Calculated properties

Formula; Symmetry; Method; Result
triclinic TiFeBi₂O₆; P1; r²SCAN+U and HSE06; "largest longitudinal e 4.51 C/m²; largest longitudinal d 98.7 pC/N; largest shear d 180 pC/N; size of hydrostatic d 46.8 pC/N; largest longitudinal g 137 mV m/N; largest thickness coupling k2 40.4 %"
BaAgP3O9; P212121; r²SCAN; "largest longitudinal e 0.02 C/m²; largest longitudinal d 0.5 pC/N; largest shear d 4.2 pC/N; size of hydrostatic d 0.0 pC/N; largest longitudinal g 7.5 mV m/N; largest thickness coupling k2 0.0 %"
monoclinic TaMnLaSrO₆; Pc; r²SCAN+U and HSE06; "largest longitudinal e 0.44 C/m²; largest longitudinal d 2.3 pC/N; largest shear d 4.9 pC/N; size of hydrostatic d 1.5 pC/N; largest longitudinal g 9.5 mV m/N; largest thickness coupling k2 0.3 %"
CuZn2AlSe4; I-42m; r²SCAN; "largest longitudinal e 0.05 C/m²; largest longitudinal d 0.5 pC/N; largest shear d 1.1 pC/N; size of hydrostatic d 0.0 pC/N; largest longitudinal g 6.6 mV m/N; largest thickness coupling k2 0.0 %"
trigonal InGeAsS; P3m1; r²SCAN+rVV10 and r²SCAN; "largest longitudinal e 0.20 C/m²; largest longitudinal d 8.3 pC/N; largest shear d 6.8 pC/N; size of hydrostatic d 6.4 pC/N; largest longitudinal g 109 mV m/N; largest thickness coupling k2 1.9 %"
monoclinic Sn₂P₂Se₆; Pc; r²SCAN+rVV10 and r²SCAN; "largest longitudinal e 1.32 C/m²; largest longitudinal d 54.0 pC/N; largest shear d 45.7 pC/N; size of hydrostatic d 50.2 pC/N; largest longitudinal g 224 mV m/N; largest thickness coupling k2 27.0 %"
tetragonal CrCu₂S₄; P4̄2m; r²SCAN+rVV10 and r²SCAN; "largest longitudinal e 0.11 C/m²; largest longitudinal d 4.7 pC/N; largest shear d 8.7 pC/N; size of hydrostatic d 0.0 pC/N; largest longitudinal g 62.6 mV m/N; largest thickness coupling k2 0.4 %"
Cu2CdSiTeSe3; Cm; r²SCAN; "largest longitudinal e 0.16 C/m²; largest longitudinal d 2.5 pC/N; largest shear d 4.4 pC/N; size of hydrostatic d 0.5 pC/N; largest longitudinal g 24.5 mV m/N; largest thickness coupling k2 0.2 %"
stannite-type CoCu₂SiS₄; -; r²SCAN and PBEsol+U; "largest longitudinal e 0.16 C/m²; largest longitudinal d 1.6 pC/N; largest shear d 4.1 pC/N; size of hydrostatic d 0.0 pC/N; largest longitudinal g 14.5 mV m/N; largest thickness coupling k2 0.1 %"
tetragonal ZrMn₂F₈; I4̄; r²SCAN+U and HSE06; "largest longitudinal e 0.24 C/m²; largest longitudinal d 1.9 pC/N; largest shear d 14.5 pC/N; size of hydrostatic d 0.0 pC/N; largest longitudinal g 17.0 mV m/N; largest thickness coupling k2 0.4 %"
cubic VMn₃Se₄; P4̄3m; r²SCAN+U+rVV10 and HSE06; "largest longitudinal e 0.13 C/m²; largest longitudinal d 4.7 pC/N; largest shear d 10.2 pC/N; size of hydrostatic d 0.8 pC/N; largest longitudinal g 64.1 mV m/N; largest thickness coupling k2 0.5 %"
orthorhombic GaLiSe₂; -; r²SCAN; "largest longitudinal e 0.11 C/m²; largest longitudinal d 2.4 pC/N; largest shear d 6.2 pC/N; size of hydrostatic d 0.9 pC/N; largest longitudinal g 33.2 mV m/N; largest thickness coupling k2 0.2 %"
orthorhombic InSbP₄O₁₄; Pna2₁; r²SCAN; "largest longitudinal e 0.08 C/m²; largest longitudinal d 0.5 pC/N; largest shear d 0.5 pC/N; size of hydrostatic d 0.8 pC/N; largest longitudinal g 9.4 mV m/N; largest thickness coupling k2 0.1 %"
tetragonal CdAg₂I₄; I4̄2m; r²SCAN+rVV10 and r²SCAN; "largest longitudinal e 0.25 C/m²; largest longitudinal d 16.5 pC/N; largest shear d 34.2 pC/N; size of hydrostatic d 0.0 pC/N; largest longitudinal g 261 mV m/N; largest thickness coupling k2 3.8 %"
wurtzite AlAs; -; r²SCAN; "largest longitudinal e 0.02 C/m²; largest longitudinal d 0.2 pC/N; largest shear d 0.4 pC/N; size of hydrostatic d 0.2 pC/N; largest longitudinal g 2.1 mV m/N; largest thickness coupling k2 0.0 %"
trigonal GaInSiF₆; P3m1; r²SCAN; "largest longitudinal e 0.67 C/m²; largest longitudinal d 29.6 pC/N; largest shear d 62.6 pC/N; size of hydrostatic d 47.4 pC/N; largest longitudinal g 89.7 mV m/N; largest shear thickness coupling k2 2.2 %"
monoclinic Al₂Mg₂BaN₄; Cm; r²SCAN; "largest longitudinal e 0.25 C/m²; largest longitudinal d 1.1 pC/N; largest shear d 2.0 pC/N; size of hydrostatic d 0.8 pC/N; largest longitudinal g 8.4 mV m/N; largest thickness coupling k2 0.2 %"
tetragonal RhCuCaF₆; P4₂nm; r²SCAN; "largest longitudinal e 0.31 C/m²; largest longitudinal d 6.6 pC/N; largest shear d 17.2 pC/N; size of hydrostatic d 0.4 pC/N; largest longitudinal g 68.6 mV m/N; largest thickness coupling k2 0.8 %"
CuGa3P2Se2; P-4m2; r²SCAN; "largest longitudinal e 0.08 C/m²; largest longitudinal d 0.7 pC/N; largest shear d 1.2 pC/N; size of hydrostatic d 0.0 pC/N; largest longitudinal g 6.8 mV m/N; largest thickness coupling k2 0.0 %"
tetragonal MnHfAs₂O₈; I4̄m2; r²SCAN+U and HSE06; "largest longitudinal e 0.36 C/m²; largest longitudinal d 2.3 pC/N; largest shear d 5.1 pC/N; size of hydrostatic d 0.0 pC/N; largest longitudinal g 21.9 mV m/N; largest thickness coupling k2 0.5 %"
Ca4ZnO5; I4; r²SCAN; "largest longitudinal e 1.26 C/m²; largest longitudinal d 7.7 pC/N; largest shear d 6.8 pC/N; size of hydrostatic d 4.8 pC/N; largest longitudinal g 54.7 mV m/N; largest thickness coupling k2 6.1 %"
LaInTeO6; P312; r²SCAN; "largest longitudinal e 0.31 C/m²; largest longitudinal d 2.6 pC/N; largest shear d 5.2 pC/N; size of hydrostatic d 0.0 pC/N; largest longitudinal g 21.3 mV m/N; largest thickness coupling k2 0.3 %"
hexagonal Mo₃Mg₂O₈; P6₃mc; r²SCAN+U; "largest longitudinal e 0.37 C/m²; largest longitudinal d 2.6 pC/N; largest shear d 6.5 pC/N; size of hydrostatic d 0.5 pC/N; largest longitudinal g 25.8 mV m/N; largest thickness coupling k2 0.5 %"
CuFeTeO6; P42nm; r²SCAN+U and HSE06; "largest longitudinal e 0.15 C/m²; largest longitudinal d 0.8 pC/N; largest shear d 2.1 pC/N; size of hydrostatic d 0.2 pC/N; largest longitudinal g 5.2 mV m/N; largest thickness coupling k2 0.1 %"
cubic PtAsP; P2₁3; r²SCAN; "largest longitudinal e 0.01 C/m²; largest longitudinal d 0.0 pC/N; largest shear d 0.0 pC/N; size of hydrostatic d 0.0 pC/N; largest longitudinal g 0.1 mV m/N; largest thickness coupling k2 0.0 %"
SnV4S8; F-43m; r²SCAN+U and PBEsol+U; "largest longitudinal e 0.11 C/m²; largest longitudinal d 1.4 pC/N; largest shear d 3.4 pC/N; size of hydrostatic d 0.3 pC/N; largest longitudinal g 12.4 mV m/N; largest thickness coupling k2 0.1 %"
orthorhombic CdCu₂SiTe₂S₂; Fmm2; r²SCAN; "largest longitudinal e 0.25 C/m²; largest longitudinal d 4.4 pC/N; largest shear d 6.5 pC/N; size of hydrostatic d 1.6 pC/N; largest longitudinal g 45.2 mV m/N; largest thickness coupling k2 0.6 %"
monoclinic BiGdO₃; Cm; r²SCAN and HSE06; "largest longitudinal e 1.55 C/m²; largest longitudinal d 23.0 pC/N; largest shear d 37.1 pC/N; size of hydrostatic d 7.4 pC/N; largest longitudinal g 125 mV m/N; largest thickness coupling k2 12.4 %"
trigonal CaSiTeO₆; P312; r²SCAN; "largest longitudinal e 0.20 C/m²; largest longitudinal d 1.3 pC/N; largest shear d 3.9 pC/N; size of hydrostatic d 0.0 pC/N; largest longitudinal g 15.3 mV m/N; largest thickness coupling k2 0.1 %"
trigonal VCrInF₆; P312; r²SCAN+U and HSE06; "largest longitudinal e 0.10 C/m²; largest longitudinal d 3.1 pC/N; largest shear d 6.2 pC/N; size of hydrostatic d 0.0 pC/N; largest longitudinal g 46.2 mV m/N; largest thickness coupling k2 0.2 %"
La3FeO6; Cmc21; r²SCAN+U and HSE06; "largest longitudinal e 0.09 C/m²; largest longitudinal d 1.7 pC/N; largest shear d 4.5 pC/N; size of hydrostatic d 1.6 pC/N; largest longitudinal g 11.0 mV m/N; largest thickness coupling k2 0.0 %"
low quartz (SiO₂); -; r²SCAN; "largest longitudinal e 0.17 C/m²; largest longitudinal d 2.4 pC/N; largest shear d 4.8 pC/N; size of hydrostatic d 0.0 pC/N; largest longitudinal g 59.5 mV m/N; largest thickness coupling k2 0.9 %"